Simulation summary

When SmTc2 in #194 is calculated with DFT-PBE, the density is 10.08 g/cm³ and the states at Fermi level is 1.17 per eV per atom. When KRh4O8 in #87 is calculated with DFT-PBE, the magnetic moment is 0.16 μB per atom.